Calculated properties

3C-SiC (F-43m), (110) surface, 9.3 Å film, hydrogen-capped by LDA => E_vac − E_CBM 3.28 eV
beta-N4Si3(0001) (P63/m, no. 176), 5.8 Å film by RPBE+D3 => E_vac − E_CBM 3.41 eV; vs experiment: N4Si3 (amorphous): electron affinity = 2.1 eV
OTe2Y2(11-20) (P-6m2, no. 187), 8.0 Å film by r2SCAN => E_vac − E_CBM 3.25 eV
orthorhombic ZnSiN2 (Pna21), (100) surface, 7.9 Å film by HSE06@PBE => E_vac − E_CBM 3.11 eV
AgBrCl3Li3(100) (I4mm, no. 107), 7.8 Å film by PBE => E_vac − E_CBM 3.17 eV
Al2BaTe4(100) (I422, no. 97), 4.2 Å film by rev-vdW-DF2 => E_vac − E_CBM 3.30 eV
ordered Ge0.25Si0.75(11-20) (R3m, no. 160), 7.8 Å film, hydrogen-capped by PBEsol => E_vac − E_CBM 3.55 eV
ordered Si0.5Sn0.5(0001) (P-6m2, no. 187), 20.9 Å film, hydrogen-capped by WC => E_vac − E_CBM 4.14 eV
CdMoO6Te (P-421m, no. 113), ultrathin sheet, 2 layers by HSE06@PBE => E_vac − E_CBM 4.44 eV
In3PAs2 (P3m1), (11-20) surface, 8.6 Å film by PBE => E_vac − E_CBM 4.08 eV
N5Sc4Y(110) (I4/m, no. 87), 20.4 Å film by PBEsol => E_vac − E_CBM 3.79 eV
Cl4MnNa2(010) (Pbam, no. 55), 11.8 Å film by BLYP => E_vac − E_CBM 3.17 eV